At the PBEsol + dilute-defect thermodynamics level, an additional atom of aluminum in CuAl2 (I4/mcm) (Cu-site kick-out, with the displaced Cu kept in the cell) (remark: not checked against measurements) shows an effective formation energy at low temperature (stoichiometric crystal) of 1.56 eV.